Task: estimate the HSE06 on r2SCAN geometries result for an O atom (bonded to 1 In and 3 Zn; 3.80 Å from the defect) at interstitial H (charge +1; as a hydroxyl; nearest metals Ga at 2.4 Å, In at 2.4 Å, In at 2.7 Å, Zn at 2.8 Å and Zn at 3.0 Å) in In-Ga-Zn oxide (amorphous, 2:1:2 metal atomic ratio) (remark: such values missed their lab check; a learned potential made the glass).
Answer: C_Q (e²qQ/h) of ¹⁷O 2.73 MHz

Task: estimate the harmonic transition-state theory on r2SCAN+rVV10//rev-vdW-DF2 result for dissociation of adsorbed CH₂C(C)CH₂ into CH₂C(C)CH* and H* on Al-terminated RuAl(100) (remark: the same calculation in rev-vdW-DF2 missed its lab check on barriers).
Answer: log10 of the forward rate constant in s⁻¹ at 200 °C -5.7, log10 of the forward rate constant in s⁻¹ at 300 °C -2.4, log10 of the forward rate constant in s⁻¹ at 400 °C -0.1 and log10 of the reverse rate coefficient in s⁻¹ per surface site at 300 °C, for unit coverages of the reacting species 11.4

Q: What does rev-vdW-DF2 on r2SCAN+rVV10 geometries give for one Ne atom in a-SiO₂ with a low mass density (most favorable site in one cell, center to nearest glass atom 3.05 Å before insertion, shortest contact after insertion 3.06 Å for Ne–O) (remark: not checked against measurements; the glass is a bond-switching model)?
A: The dissolution energy (referenced to the free gas, negative if favorable) is -0.09 eV.

Q: What does PW6B95-D3(BJ)//ωB97X-D3(BJ) give for the gas-phase ligand exchange Pt(acac)2 + Si2H6 → PtH(acac) + CH3C(O)CHC(CH3)OSiH2SiH3 (acac: acetylacetonate) (remark: not checked against measurements)?
A: The heat of reaction ΔH at 298 K is 126.1 kJ/mol.

Task: estimate the RPBE-D3//r2SCAN+rVV10 result for N2H4 adsorbed on fluorinated α-Al2O3(0001), with 15.3 bridging F per nm² (coverage 0.73 per nm², intact) (remark: not checked against measurements).
Answer: E_ads (negative for stable adsorption) -0.21 eV

Task: estimate the r2SCAN+rVV10//rev-vdW-DF2 result for the reaction CH3NCH* → CH2NCH* + H* on Ru/Si-terminated CsCl-type RuSi(110) (remark: not checked against measurements).
Answer: reaction energy E_rxn, non-interacting separate adsorbates 0.64 eV

Task: estimate the scalar-relativistic r2SCAN result for an isolated system of one neutral bromine atom and one neutral ruthenium atom (lowest potential curve found, separated-atom asymptote set to zero) (remark: not checked against measurements).
Answer: interaction energy ΔE_int at 0.3 Å 9521.8 eV, interaction energy ΔE_int at 0.35 Å 6361.5 eV, interaction energy ΔE_int at 0.4 Å 4469.5 eV, interaction energy ΔE_int at 0.45 Å 3223.4 eV, interaction energy ΔE_int at 0.5 Å 2294.6 eV and interaction energy ΔE_int at 0.6 Å 1240.0 eV

Task: estimate the PBEsol on HSE06 geometries result for an oxygen divacancy (V_O–V_O) in m-HfO₂ (charge -3, spin 1/2, on the O site with 4 Hf at a mean 2.20 Å and the O site with 4 Hf at a mean 2.20 Å, about Ci symmetry, nucleus: Hf with 7 O at 2.06 to 2.26 Å, 3.37 Å from the atom with the most spin, mean of 2 alike).
Answer: spin density integrated over the atom's Voronoi cell 0.005 electrons

Q: What does HSE06 (partly with r2SCAN force constants) + T-matrix and Boltzmann transport give for B on Sb's site in zinc-blende GaSb (F-43m) (charge -2, no free-carrier scattering, 1e20 defects/cm³) (remark: the same calculation in r2SCAN missed its lab check on dopants that give free carriers)?
A: The mean phonon-defect scattering rate at 0.5 THz (mass perturbation only) is 0.039 ns⁻¹, the mean phonon-defect scattering rate at 1 THz (mass perturbation only) is 0.64 ns⁻¹, the mean phonon-defect scattering rate at 1.5 THz (mass perturbation only) is 5.3 ns⁻¹, the mean phonon-defect scattering rate at 2 THz (mass perturbation only) is 24 ns⁻¹ and the mean phonon-defect scattering rate at 3 THz (mass perturbation only) is 56 ns⁻¹.

Q: What does harmonic transition-state theory on optB88-vdW//rev-vdW-DF2 give for the elementary step WOI₂* + * → WI₂* + O* on W(110) (remark: the same calculation in rev-vdW-DF2 missed its lab check on barriers; a bond is so stretched that an adsorbate may be little more than its pieces; further bonds break past the saddle)?
A: The log10 of the reverse rate coefficient in s⁻¹ per surface site at 300 °C, for unit coverages of the reacting species is 0.7.

Q: What does ωB97X-D3(BJ) give for the silyl-transfer reaction GeH₄ + Si₂H₆ → GeH₃SiH₃ + SiH₄ in the gas phase?
A: The entropy change of the reaction at 298 K and 1 bar is 5.3 J/(mol K) and the ZPE contribution to the enthalpy of reaction is 0.6 kJ/mol.

Task: estimate the r2SCAN+rVV10 result for HNMe2 adsorbed on bare CoSi2(111), ending in a Si-Co-Si trilayer (0.91 intact molecules per nm²).
Answer: shortest bond length between an N atom of the adsorbate and an Si atom of the surface 1.98 Å, largest change in C–N bond distance upon adsorption 0.033 Å, largest change in C–H bond distance upon adsorption -0.012 Å and largest change in N–H bond distance upon adsorption 0.011 Å

Task: estimate the HSE06 (relaxed in HSE06) result for O interstitial in amorphous In-Ga-Zn-O (In:Ga:Zn = 3:1:1) (site of a peroxide dumbbell at defect charge 0, one O lying 1.89 Å from Ga and 2.23 Å from In, its partner 2.03 Å from Zn and 2.24 Å from In) (remark: a learned potential made the glass; not checked against measurements, and a related check on crystals missed; the RPA puts such levels lower in energy; one site in one model).
Answer: transition level (0/2-) below E_c 0.50 eV

Q: What does transition-state theory on optB88-vdW//r2SCAN+rVV10 (no better than guessing on published processes) give for the initial uptake of tris(dimethylamino)silane with no inhibitor on bare Cu(111) versus amorphous SiO2 with 4.1 OH per nm² (precursor at 10 Pa) (remark: r2SCAN+rVV10 missed its lab check on sticking probabilities; first steps on ideal surfaces, not a film's selectivity; one patch of a glass that a learned potential made; the slab has a lower form; this approach missed its lab check on selectivity; uptake on Cu(111) may be too high)?
A: The log10 of the Cu(111)/SiO₂ uptake rate ratio at 150 °C is 0.1, the log10 of the Cu(111)/SiO₂ uptake rate ratio at 250 °C is 0.6 and the log10 of the Cu(111)/SiO₂ uptake rate ratio at 350 °C is 0.8.

Q: What does optB88-vdW on rev-vdW-DF2 geometries give for an ordered monolayer of the thiol C18H38S (R-SH → RS* + ½ H2, R = octadecyl) on clean Ag(111) (4.63 molecules per square nanometre, with 1 in the computational cell) (remark: not checked against measurements; without the metal adatoms that real thiolates bind)?
A: The energy change per molecule on reaction of the gas with the uncoated surface (negative if energy is released) is -2.80 eV.

Task: estimate the LAK on r2SCAN geometries result for an O atom (bonded to 1 Ga and 3 Zn; 2.75 Å from the defect) at an O vacancy holding one H (charge +1; as H on metal; the missing O was bonded to 1 In, 1 Ga and 1 Zn; nearest metals Ga at 1.7 Å, Zn at 2.0 Å, In at 2.3 Å, Ga at 2.8 Å and Ga at 3.3 Å) in low-density amorphous InGaZnO₄ (5.53 g/cm³) (remark: such values missed their lab check; a learned potential made the glass; includes a lasting rearrangement of the glass).
Answer: C_Q (e²qQ/h) of ¹⁷O -2.34 MHz

Task: estimate the transition-state theory on RPBE with r2SCAN+rVV10's prefactor result for a single Mo adatom at a close-packed step, with Zn in every second site of its edge, of Mo(110) (remark: the same calculation in r2SCAN+rVV10 missed its lab check on barriers; the adatom is metastable, as it's lower once it enters or rearranges the surface; the added element's arrangement is assumed; the prefactor is assumed, and may be tenfold off).
Answer: step-edge exchange rate per path for adatom descent at 25 °C 630 s⁻¹, step-edge exchange rate per path for adatom descent at 100 °C 51000 s⁻¹, step-edge exchange rate per path for adatom descent at 250 °C 7.6e+06 s⁻¹ and step-edge exchange rate per path for adatom descent at 400 °C 1.2e+08 s⁻¹

Task: estimate the CCSD(T)//ωB97X-D3(BJ) result for electron attachment to an isolated AsH₂(SiH₃) molecule with dissociation into neutral AsH₂ and the SiH₃⁻ anion (remark: not checked against measurements).
Answer: thermodynamic threshold (T = 0 K) 1.33 eV

Q: What does r2SCAN give for one impact of a neutral 50 eV Ar atom on structurally rearranged model of a-Si₃N₄ with F and NH species (incident along the normal, on a line that passes 1.77 Å from H 0.7 Å above the top and 1.30 Å from N at the top, slab at 0 K) (remark: not checked against measurements; a longer run might end differently; one trajectory, not a mean; a learned potential made the glass)?
A: The net impact-induced energy change after slab relaxation, counting departed species at rest and taking the unimpacted slab plus free projectile as zero is 6.70 eV.

Task: estimate the r2SCAN result for Cl bound to the Mo vacancy in Mo₃Al (#223) (Cl coordinated by 3 Al and 6 Mo) (remark: rough, from a coarse k-mesh).
Answer: defect relaxation volume 3.2 Å3

Task: estimate the rev-vdW-DF2 result for the reaction HCN* → CH* + N* on Ru(10-11) (remark: this method missed its lab check).
Answer: activation energy from the adsorbed reactant 0.85 eV and apparent activation energy relative to the gas-phase reactant -1.59 eV

Q: What does RPBE + transition-state theory with r2SCAN vibrations give for the Si atom adsorbed on the Si-terminated C49-TiSi₂(010) surface (lowest-energy termination, no surface reconstruction) (remark: the same calculation in r2SCAN missed its lab check on pure metals' adatoms; this ideal face wouldn't be stable in equilibrium)?
A: The log10 D of the defect itself, not weighted by its concentration, in cm²/s at 300 °C along [100] is -9.4.

Task: estimate the HSE06-D3(BJ)//r2SCAN+rVV10 result for the etch step (*NH)(*O)SiF2 + H2O(g) → (*NH)SiF2(OH) + *OH (H2O breaking the Si-O back bond; once the site has reacted with 1 HF) on amorphous Si₂N₂O terminated with 1.7 NH₂, 3.4 OH and 3.4 NH groups per nm² (at the Si that starts bonded to F at 1.58, F at 1.60, O at 1.62 and N at 1.68 Å, whose 1.62 Å bond breaks, 1.18 nm² cell) (remark: not checked against measurements; its edge-sharing tetrahedra may be unusually reactive; one patch of a glass that a learned potential made; one site of one small amorphous model; the surface is metastable, as it has a lower form).
Answer: product energy relative to the separated reactants 0.16 eV

Task: estimate the harmonic transition-state theory on r2SCAN+rVV10//rev-vdW-DF2 result for dissociation of adsorbed BHOC(CH₃)(CHC(CH₃)(O)) into adsorbed BOC(CH₃)(CHC(CH₃)(O)) and an adsorbed H atom on the (211) surface of Ir (remark: the same calculation in rev-vdW-DF2 missed its lab check on barriers).
Answer: log10 of the forward rate constant in s⁻¹ at 200 °C 10.4, log10 of the forward rate constant in s⁻¹ at 300 °C 10.9, log10 of the forward rate constant in s⁻¹ at 400 °C 11.3 and log10 of the reverse rate coefficient in s⁻¹ per surface site at 300 °C, for unit coverages of the reacting species -0.2

Task: estimate the DLPNO-CCSD(T)/CBS//B3LYP-D4 plus ωB97M-V/SMD solvation result for the aqueous reaction Si(CH3)3(NHSi(OH)3) + H3PO4 → Si(CH3)3(NH2) + Si(OH)3(OP(O)(OH)2) (in pure water, 1 M undissociated molecules, continuum solvation only) (remark: checked against only a few measurements).
Answer: reaction Gibbs energy Δ_rG at 25 °C -29.9 kJ/mol

Q: What does transition-state theory on r2SCAN+rVV10 give for the reaction N-H* + Ru(EtCp)(NC4H4) → N-Ru(EtCp)* + pyrrole (Ru(EtCp)(NC4H4) = (ethylcyclopentadienyl)(pyrrolyl)ruthenium) on AlN(0001) with three NH₂ and one NH₃ per four surface Al atoms (1.00 nm² supercell, gas pressure 10 Pa) (remark: this method missed its lab check on sticking probabilities; a higher saddle may lie on the way; other bonds change too; the polar slab has an unscreened field)?
A: The log10 of the net rate per site in s⁻¹ at 150 °C, for this reaction in the absence of competing ones is -17.7, the log10 of the net rate per site in s⁻¹ at 250 °C, for this reaction in the absence of competing ones is -14.4, the log10 of the net rate per site in s⁻¹ at 350 °C, for this reaction in the absence of competing ones is -12.1 and the log10 of the net rate per site in s⁻¹ at 450 °C, for this reaction in the absence of competing ones is -10.4.

Task: estimate the r2SCAN+rVV10 result for TiN(111) with 1 ML NH on the next N sites and adsorbed CF₂ (1.08 intact molecules per nm²) (remark: an idealized termination; at best metastable, as a reacted form is lower in r2SCAN+rVV10).
Answer: Bader net charge on the adsorbed molecule or its fragments -0.10 e and ΔΦ 0.84 eV

Task: estimate the PBE0-D3(BJ)//ωB97X-D3(BJ) result for the reactant complex of the gas-phase reaction CoCp(CO) + cyclo[NHSiH2NHSiH2] → CoH(cyclo[NSiH2NHSiH2])Cp(CO) (triplet; second reactant: a molecular model of a silazane ring of two Si; surface modeled: silicon nitride) (remark: not checked against measurements; a structure keeps a stray imaginary mode).
Answer: H_rel (298 K, separated reactants as zero) -47.3 kJ/mol

Q: What does HSE06 ΔSCF on r2SCAN+rVV10 geometries give for a surface Ti atom (bonded to 5 O, and to Cl of the adsorbate; 0.8 Å below the adsorbate-free surface's top heavy atom) beside the adsorbed product of the step MoO2Cl2 → MoO2Cl* + Cl* on bare anatase TiO2(101) (coverage 0.86 per nm²) (remark: its lab check passed, but had no case like this; its calibration, in a metal, may not carry over; the product may have lower forms; less sure for a transition metal in a compound)?
A: The binding energy E_b of the titanium 2p3/2 level with respect to the vacuum level of the surface without adsorbates (calibrated to one measured line) is 463.46 eV.

Task: estimate the HSE06 on r2SCAN geometries result for a Ga atom (neighbours O at 1.84, 1.85 and 1.91 Å; nearest metal Zn at 2.71 Å; 1.87 Å from the defect) with the most spin in its sphere at an O vacancy (charge +1; the missing O was bonded to 2 In and 1 Ga; nearest metals Ga at 1.9 Å, In at 2.2 Å, In at 2.3 Å, Zn at 2.9 Å and In at 3.7 Å) in In-Ga-Zn oxide (amorphous, 1:2:1 metal atomic ratio) (remark: not checked against measurements; a learned potential made the glass; this method's Ga and In couplings were 30 to 70% too small in two measured radicals; the isotropic part lacks core polarization; this form is never the stable one in HSE06).
Answer: A_iso(⁶⁹Ga) 1621 MHz, smallest-magnitude principal component of the ⁶⁹Ga HFC tensor 1560 MHz, ⁶⁹Ga hyperfine principal value (intermediate in magnitude) 1563 MHz and gallium-69 principal hyperfine parameter A of largest magnitude 1738 MHz

Q: What does r2SCAN+rVV10//rev-vdW-DF2 give for the formation of Al(CH₃CH(CH₃)O)* and Cl* from Al(CH₃CH(CH₃)O)Cl* on the Al-terminated (110) facet of Al₃Ti (remark: this method puts whole depositions too far uphill)?
A: The reaction energy E_rxn, non-interacting separate adsorbates is 0.97 eV.

Task: estimate the r2SCAN+rVV10 on r2SCAN geometries result for amorphous Si₄O₅N₂ with one added Y atom (charge state q = 0, lowest-energy site per supercell, averaged over supercells) (remark: not checked against measurements; a learned potential made the glass; an electronic state is unsure).
Answer: solution energy relative to bulk Y -2.21 eV and E_sol vs. isolated Y atom -6.54 eV